| Formula | Symmetry | System | Method | Remark | Isotropic ³³S hyperfine coupling a [MHz] | Axial ³³S hyperfine coupling b (A∥ = a + 2b) [MHz] |
|---|---|---|---|---|---|---|
| alpha-quartz silicon(IV) oxide | P3$_2$21 | $\mathrm{Hf_{Si}}$-$\mathrm{S_{O}}$ pair, charge +3, spin 1/2, about C1 symmetry, nucleus: S with 1 O at 1.58 Å and 1 Si at 2.34 Å, part of the defect and with the most spin | r2SCAN on HSE06 geometries | the isotropic part lacks core polarization | 72.9 | 78.4 |
| m-hafnium dioxide | - | $\mathrm{S_{O}}$-$\mathrm{Cu_{i}}$ pair, charge +2, spin 1/2, on the O site with 3 Hf at a mean 2.08 Å, about C1 symmetry, nucleus: S with 1 Cu at 2.25 Å and 3 Hf at 2.40 to 2.49 Å, part of the defect, 2.25 Å from the atom with the most spin | r2SCAN on HSE06 geometries | the isotropic part lacks core polarization | 12.5 | 17.6 |